AlIr4Ta3 (P4/mmm) by r2SCAN, at 300 K with vibrations -> volume at 300 K with vibrations by r2SCAN 15.34 Å³ per atom
Bi3AgBa5 (P6_3/mcm) by r2SCAN+rVV10 -> formation energy -1.02 eV/atom
Y2NaS3 (P6_3/mmc) by r2SCAN -> bulk modulus 55 GPa
Be4CuCo (F-43m) by PBEsol -> formation energy -0.16 eV/atom
ThCeO4 (R-3m), temperature: 300 by r2SCAN -> lattice thermal conductivity along c at 300 K by the Boltzmann equation in r2SCAN 9.35 W/(m K)
Pt2FeKO6 (P-31m) by r2SCAN+U -> density 6.11 g/cm³, energy above competing phases 0 meV/atom
WC-type vanadium nitride (P-6m2) by r2SCAN -> shear modulus 279 GPa, Young's modulus 664 GPa [experimental value: VN (NaCl type, Fm-3m): shear modulus 142 GPa, Young's modulus 357 GPa]
cubic SrF2 (Fm-3m) by r2SCAN+rVV10 -> magnetic moment 0.00 μB/atom
MnSb7 (R-3m) by r2SCAN, from the optical spectrum -> plasma energy of the free electrons 5.74 eV
Na3W2O7 (Cmc21), (100) surface by PBEsol -> work function 2.40 eV
osmium diboride (Pnma) by HSE06 -> computed least direct gap 0.95 eV, density 12.92 g/cm³ [experimental value: OsB2 (orthorhombic, Pmmn): density 12.83 g/cm³ (theoretical density from lattice)]
GeNb2O6 (Cc) by r2SCANh -> formation energy -2.54 eV/atom
SnHfS3 (R-3) by r2SCAN with the gap of HSE06, with independent particles -> film's extinction coefficient k at 193 nm 1.58, film's refractive index n at 193 nm 1.93
Al2RuNi (P4/mmm), spin-orbit: if heavy by r2SCAN -> resistivity at 300 K of a square wire 8 nm wide in r2SCAN, with any correction for spin-orbit coupling 22.2 μΩ cm
Ti2NbWC4 (Cmmm) by r2SCAN -> shear modulus 224 GPa, Young's modulus 543 GPa
WTaNa2O6 (R32) by r2SCAN -> volume 11.7 Å³/atom